First-principles data

compound  system  functional  shortest S-Al distance from the solute [Å]  Bader charge of the S solute [e]  Voronoi volume of the S solute [Å³]
sulfur substituted for copper at the (112)[1-10] symmetrical tilt grain boundary in theta-CuAl2  most favorable segregation site, 1 solute per 0.83 nm²  DFT (r2SCAN)  2.27  -1.85  16.3